First-principles data

compound & system & theory & average net atomic charge (Bader) per O atom bonded to it before the recoil is applied [e] \\
\hline
(-111) surface of monoclinic HfO$_{2}$, hydroxylated with 2.3 terminal and 2.3 bridging OH groups per nm², after exchange of OH for F at 3.1 per nm² & recoil ejection of HfF2 from the surface, whole-group outward normal kick of HfF$_{2}$ (shared ligands counted), surface bonds 5 Hf-O + 1 F-Hf, Hf depth 1.85 Å below the highest atom, 1.31 nm² cell at 0 K & r2SCAN meta-GGA & -1.31 \\
monolayer of MoS2, then modified (S replaced by 2 O: 11.5 per nm²) & recoil ejection of MoO4 from the surface, outward kick normal to the surface on all of MoO$_{4}$ including shared ligands, 2 Mo-O and 3 O-Mo bonds to the surface, Mo 1.85 Å below the highest atom, A = 1.40 nm², T = 0 K & r2SCAN meta-GGA & -0.96 \\